Computed values

* PdSi2 (space group Pnnm): DFT (LDA) (remark: doubtful: it includes the strain energy of another functional's geometry) enthalpy of formation -0.31 eV/atom
* Fe3Pt2Pd5 (space group P4/mmm): PET-OMat-S (machine-learned potential) average volume per atom 14.2 Å^3/atom
* PtRhNiAl3 (space group P4mm): optB88-vdW (remark: doubtful: it includes the strain energy of another functional's geometry) energy relative to the I4/mmm ordering 12.15 meV per atom
* Bi2LaInO6 (space group R3): hybrid DFT (HSE06) enthalpy of formation -1.84 eV/atom
* Hf2B3C (space group Imm2), ε_[010] = -2%, uniaxial: DFT-PBEsol average volume per atom 9.3 Å^3/atom
* V7InN2 (space group P4/mmm): PBEsol+DMFT calculated band gap 0.00 eV
* Pt3Rh3Al2 (space group Pmmm), on the lattice of Pt3Cu3Al2: r²SCAN+rVV10 calculated band gap 0.00 eV
* YCoNi3Sn6 (space group Cm), under biaxial strain of -3% in the (001) plane, other dimensions fixed: DFT (r2SCAN) density of electronic states g(E) within roughly 0.4 eV on either side of the Fermi level 0.494 states/eV per atom, strain energy per atom 26.35 meV per atom, average in-plane normal stress (+ tensile, − compressive) -7.838 GPa
* TiPt5P (space group P4/mmm): PET-OMat-S (machine-learned potential) incompressibility 213 GPa
* Cd5HgS3Te3 (space group Cm): PET-MAD-S 1.6 (machine-learned potential) (remark: without LO-TO splitting) highest phonon wavenumber at q = 0 (without LO–TO splitting) 275 cm⁻¹
* RhPdAs (space group P-62m): r²SCAN-L (remark: doubtful: it includes the strain energy of another functional's geometry) enthalpy of formation -0.40 eV/atom
* PbMn2Cl6 (space group P-31m): PBEsol+SOC largest local magnetic moment (spin contribution) 4.420 μ_B, maximum absolute m_orb over all atomic sites 0.008 μ_B